First-principles data

Task: estimate the PBEsol+D3(BJ) result for Cd3SSe2 (P3m1).
Answer: calculated largest gap near EF 0.536 eV and calculated gap between the highest occupied and lowest unoccupied levels 0.536 eV